DFT results

We ran optB88-vdW//rev-vdW-DF2 on the H-transfer step from adsorbed SiHF<sub>2</sub> to the Ru(0001) surface, SiHF<sub>2</sub>* → SiF<sub>2</sub>* + H* (remark: not checked against measurements) and found that its reaction energy with each species adsorbed separately is -0.06 eV. We ran rev-vdW-DF2//r²SCAN+rVV10 on the reaction MeSH → SMe* + H* (by S-H scission; MeSH = methanethiol) on bare molybdenum(110) (1.12 nm² supercell) (remark: not checked against measurements) and found that its energy of the adsorbed products relative to the separated reactants is -3.20 eV.